First-principles data

1. Cs₂Li₄O₆W (P3̄m1): PET-OMat-S (machine-learned potential) (remark: without LO-TO splitting) highest zone-center phonon 742 cm⁻¹
2. Au₂La₃Sn₄ (C2/m): SevenNet-0 (machine-learned potential) shear modulus (Hill average) 12.57 GPa, Young's modulus (Hill average) 34.94 GPa, Poisson's ratio (Hill average) 0.390, longitudinal speed of sound in a polycrystal 2.884 km/s, transverse speed of sound in a polycrystal 1.226 km/s, elastic Debye temperature 135.3 K
3. Heusler CuNi₂Sn, (111)-plane biaxial strain: -3%: DFT-HSE06 density of states within about 0.2 eV of the Fermi level 0.352 states/eV per atom, mean Fermi velocity 9.277 10⁵ m/s, energy relative to the unstrained cell 24.34 meV/atom, mean in-plane stress, positive in tension -10.35 GPa
4. CsCrTe2 (R3m), +1% biaxial strain in the (0001) plane: DFT-r2SCAN calculated band gap 0.6 eV